We ran r2SCAN meta-GGA on EuYON [P4/nmm] and found that its total magnetic moment per atom is 0.00 μ_B/atom.
When orthorhombic Sc2Te3 [Fddd] is calculated with r2SCAN+rVV10, the total magnetic moment per atom is 0.00 μ_B/atom.
When hexagonal Ga4Nb5 [P6_3/mcm] is calculated with DFT (PBE), the total magnetic moment per atom is 0.00 μ_B/atom.
When Ge4Te2SeS [R3m] is calculated with DFT (PBE), the total magnetic moment per atom is 0.00 μ_B/atom.
We ran r2SCAN meta-GGA on monoclinic Cr3KS3Se2 [C2/m] and found that its total magnetic moment per atom is 0.33 μ_B/atom.
We ran r2SCAN+U on orthorhombic MnO5Se2 [Pbcn] and found that its total magnetic moment per atom is 0.00 μ_B/atom.
When monoclinic F15Re2V3 [C2] is calculated with r2SCAN+U, the total magnetic moment per atom is 0.10 μ_B/atom.
When Li3GaAs2 [I-42d] is calculated with r2SCAN meta-GGA, the total magnetic moment per atom is 0.00 μ_B/atom.
When orthorhombic AsCrRu [Pnma] is calculated with DFT (PBE), the total magnetic moment per atom is 0.00 μ_B/atom.
We ran r2SCAN meta-GGA on rhombohedral Lu2Ni12Si5 [R-3m] and found that its total magnetic moment per atom is 0.00 μ_B/atom.
We ran r2SCAN+rVV10 on orthorhombic IO2Pa [Cmcm] and found that its total magnetic moment per atom is 0.00 μ_B/atom.
When LuIn3 [Pm-3m] is calculated with DFT (PBE), the total magnetic moment per atom is 0.00 μ_B/atom.
We ran DFT (PBE) on rhombohedral Au3I7Rb4 [R3m] and found that its total magnetic moment per atom is 0.00 μ_B/atom.
We ran HSE06 hybrid DFT on tetragonal ordered PtSe0.5S0.5 [P-4m2] and found that its total magnetic moment per atom is 0.00 μ_B/atom.
We ran r2SCAN meta-GGA on trigonal ScTl3Y2 [P-3m1] and found that its total magnetic moment per atom is 0.00 μ_B/atom.
We ran r2SCAN meta-GGA on orthorhombic Sc2Si2Y [Pmc2_1] (remark: the magnetic order is undecided) and found that its total magnetic moment per atom is 0.12 μ_B/atom.
When Cu3PO4 [Pmn21] is calculated with r2SCAN meta-GGA, the total magnetic moment per atom is 0.00 μ_B/atom.
We ran DFT (PBE) on cubic Er3InN [Pm-3m] (remark: 4f moments left out) and found that its total magnetic moment per atom is 0.00 μ_B/atom.
We ran DFT (PBE) on CoCrF6 [R-3] and found that its total magnetic moment per atom is 0.12 μ_B/atom.
When orthorhombic BiCsHg [Cmcm] is calculated with DFT (PBE), the total magnetic moment per atom is 0.00 μ_B/atom.
We ran r2SCAN+U on tetragonal F6KMnW [P4mm] and found that its total magnetic moment per atom is 0.00 μ_B/atom.
When cubic AsRhSb [P2_13] is calculated with DFT (PBE), the total magnetic moment per atom is 0.00 μ_B/atom.
When hexagonal BaLi2 [P6_3/mmc] is calculated with r2SCAN meta-GGA, the total magnetic moment per atom is 0.00 μ_B/atom.
We ran r2SCAN+U on ZnCoGe2O6 [C2/c] and found that its total magnetic moment per atom is 0.00 μ_B/atom.
We ran r2SCAN meta-GGA on orthorhombic CdCsSe3Tb [Cmcm] (remark: 4f moments left out) and found that its total magnetic moment per atom is 0.00 μ_B/atom.
When triclinic Li4O7V3 [P1] is calculated with r2SCAN+U, the total magnetic moment per atom is 0.07 μ_B/atom.
We ran r2SCAN+rVV10 on rhombohedral F2I2Ti [R3] and found that its total magnetic moment per atom is 0.00 μ_B/atom.
When hexagonal MoN2Na [P6_3/mmc] is calculated with r2SCAN meta-GGA, the total magnetic moment per atom is 0.13 μ_B/atom.
We ran DFT (PBEsol) on tetragonal B2BeFe2 [P4/mbm] and found that its total magnetic moment per atom is 0.39 μ_B/atom.
When tetragonal BeEuO4Si [I-4] is calculated with r2SCAN meta-GGA, the total magnetic moment per atom is 1.00 μ_B/atom.
When tetragonal ordered K0.2Na0.8Cl [I4/mmm] is calculated with r2SCAN+rVV10, the total magnetic moment per atom is 0.00 μ_B/atom.
We ran DFT (PBE) on SrBiO2I [Cmcm] and found that its total magnetic moment per atom is 0.00 μ_B/atom.